| Compound | Symmetry | System | Functional | Remark | Result |
|---|---|---|---|---|---|
| (101) GeIrTi surface | Pnma | - | DFT-r2SCAN | - | E_vac − E_F 4.25 eV |
| Mg2Sb2Sr | P-3m1 | - | the study of doping limits (r2SCAN, against HSE06's band edges) | - | n-type pinning energy below the CBM -0.34 eV; p-type doping limit relative to the valence band maximum -0.29 eV; min(n-type doping limit below CBM, p-type doping limit above VBM) -0.34 eV |
| CdHgMg2S4 | Pmn21 | - | DFT-HSE06 | - | calculated bandgap 2.72 eV |
| N8Nb7O24Sr16Ta | Amm2 | - | DFT-r2SCAN | - | E_f -2.72 eV per atom |
| (103) BiCa2F2 surface | I4/mmm | - | DFT-r2SCAN | on (103), next to Bi and Ca | activation barrier E_a for dissociative adsorption of H2(g) calculated with the r2SCAN functional 0.788 eV; r2SCAN E_act for H2_ads dissociation 0.87 eV; E_TS for H2 dissociation in r2SCAN 0.79 eV |
| SSb2 | P21/m | - | r2SCAN+rVV10 | - | modulus of elasticity in shear 12 GPa; Young's modulus of elasticity 29 GPa |
| (331) MnPt7 surface | Fm-3m | - | r2SCAN+rVV10 | - | surface energy 2.41 J/m^2 |
| (010) AlCuSeTe surface | Cc | atoms: as cut, against: CdTe | r2SCAN+rVV10 | - | IE (semilocal DFT) 4.91 eV; semi-local DFT electron affinity (EA) 3.36 eV |
| ordered Rb2Se0.5S0.5 | P4/mmm | - | r2SCAN+rVV10 | - | E_f -1.24 eV per atom |
| AsInO3 | R3m | - | DFT-HSE06 | - | electron complexity factor (HSE06) 1; HSE06 electron effective mass along the lightest direction 0.43 m_e; HSE06 conduction-band effective mass in the heavy-mass direction 0.57 m_e; smallest HSE06-calculated vertical energy difference between the electron band and the next band near the CB edge 2.34 eV; assured electron complexity factor (HSE06) 1; assured electron density-of-states effective mass (HSE06) 0.47 m_e |
| Ca6O17P4Ra | R-3m | - | DFT-r2SCAN | - | compression modulus 99 GPa |
| (101) zircon-type lutetium orthovanadate surface | I41/amd | - | r2SCAN+rVV10 | - | surface energy 1.24 J/m^2 |
| Mg5Ag3 | Im-3m | neutral Mg vacancy | DFT-r2SCAN | - | vacancy-induced change in total magnetic moment 0.00 Bohr magnetons |
| Ba4Hf3O10 | I4/mmm | - | the study of doping limits (r2SCAN, against HSE06's band edges) | - | n-type pinning energy below the CBM 0.04 eV; p-type doping limit relative to the valence band maximum 0.81 eV |
| F12GeS2 | Pnnm | - | r2SCAN+rVV10 | - | compression modulus 17 GPa |
| MnNi7 | P4/mmm | - | DFT-r2SCAN | - | calculated bandgap 0.00 eV |
| AuNb3Zn | P213 | - | DFT-r2SCAN | - | calculated bandgap 0.00 eV |
| GdNbO4 | C2/c | transition: Néel | r2SCAN fit to orders | - | mean-field Néel temperature T_N from energy mapping 3.0 K; Curie–Weiss temperature Θ_CW from exchange parameters fitted to magnetic orderings -4 K; magnon bandwidth from energy mapping 0.000 meV; magnon velocity from energy mapping 0.10 km s⁻¹ |
| Bi7CuNi8Y8 | F-43m | - | DFT-r2SCAN | - | E_f -0.63 eV per atom |
| (33-1) Cd2HgS3 surface | Cc | - | r2SCAN+rVV10 | - | surface energy 0.51 J/m^2 |
| BaCu2Se3 | Cmcm | - | r2SCAN+rVV10 | - | calculated bandgap 0.00 eV |
| (100) GeSe3Si surface | P21/c | - | DD-RSH-CAM, as a correction to r2SCAN+rVV10 | - | DD-RSH-CAM ionization potential of the most stable surface 5.88 eV; depth of the DD-RSH-CAM conduction band minimum below the vacuum level 3.52 eV |
| (120) Ag2MgS4Si surface | Pmn21 | - | DFT-r2SCAN | - | surface energy 0.31 J/m^2 |
| SbSc3Se2 | C2/c | - | DFT-PBEsol | - | calculated bandgap 0.00 eV |